First-principles data

When the point defect W_Mo in beta-molybdenum diboride (R-3m) (1/8 substitution) is calculated with HSE06 hybrid DFT, the substitution energy E_sub is 0.31 eV.
When the point defect I_Te (next to 6 Pb) in rhombohedral SnPb3Se2Te2 (R3m) (1/8 substitution) is calculated with PET-MAD-S 1.6 (machine-learned potential), the substitution energy E_sub is -0.09 eV.
We ran HSE06 hybrid DFT on the point defect As_Si in monoclinic Pd4Zr3Ge2Si2 (C2/m) (1/6 substitution) (remark: doubtful: it includes the strain energy of another functional's geometry) and found that its substitution energy E_sub is 0.47 eV.
When the point defect La_Sc in rhombohedral Sc2AsS (R-3m) (1/14 substitution) is calculated with optB88-vdW (remark: doubtful: it includes the strain energy of another functional's geometry), the substitution energy E_sub is 0.34 eV.
We ran GGA-PBEsol on the point defect N_O (3-fold site) in monoclinic lutetium bismuth oxide (LuBiO4) (C2/c) (1/16 substitution) and found that its substitution energy E_sub is 4.78 eV.
We ran r²SCAN+SOC on the point defect Ta_Sc (14-fold site) in tetragonal Sc3VRu4 intermetallic (P4/mmm) (1/12 substitution) (remark: doubtful: it includes the strain energy of another functional's geometry) and found that its substitution energy E_sub is -0.50 eV.
When the point defect Cu_Ta in trigonal tantalum disilicide (P3212) (1/9 substitution) is calculated with r2SCAN meta-GGA, the substitution energy E_sub is 3.41 eV.
When the point defect Bi_Se (site 2 of 3) in monoclinic SrPSe3 (P21/c) (1/24 substitution) is calculated with HSE06 hybrid DFT, the substitution energy E_sub is 2.36 eV.
When the point defect Bi_Hf (site 2 of 2) in tetragonal barium hafnium sulfide (Ba4Hf3S10) (I4/mmm) (1/6 substitution) is calculated with PET-OMat-S (machine-learned potential), the substitution energy E_sub is 5.22 eV.
We ran BLYP on the point defect Bi_Ge in cubic copper germanide (Cu7Ge) (Fm-3m) (1/4 substitution) (remark: doubtful: it includes the strain energy of another functional's geometry) and found that its substitution energy E_sub is 1.21 eV.
We ran r²SCAN+D3(BJ) on the point defect Sn_Al (next to 1 As and 3 P) in monoclinic ordered In0.4Al0.6P0.4As0.6 (Cm) (1/15 substitution) and found that its substitution energy E_sub is 2.11 eV.
We ran r²SCAN+D3(BJ)+SOC on the point defect Zn_Cu in tetragonal copper mercury gallium telluride (CuHg2GaTe4) (I-4) (1/5 substitution) (remark: doubtful: it includes the strain energy of another functional's geometry) and found that its substitution energy E_sub is -0.12 eV.
When the point defect Nb_Mo in monoclinic ordered W0.75Mo0.25S0.75Se1.25 (Pm) (1/4 substitution) is calculated with r2SCAN meta-GGA (remark: doubtful: it includes the strain energy of another functional's geometry), the substitution energy E_sub is -0.73 eV.
We ran GGA-PBEsol on Li substituting for Ni (site 2 of 7) in Ni13Cu3 (Amm2) (1 in 26) and found that its substitution energy E_sub is 0.11 eV.
We ran BEEF-vdW on the point defect Si_P in rhombohedral Ni2BaP2O8 (R-3) (1/8 substitution) (remark: not the ground state; doubtful: it includes the strain energy of another functional's geometry) and found that its substitution energy E_sub is 0.35 eV.
When the point defect Pd_Co in tetragonal TaCoAl5 intermetallic (P4/mmm) (1/4 substitution) is calculated with GGA-PBEsol, the substitution energy E_sub is -0.05 eV.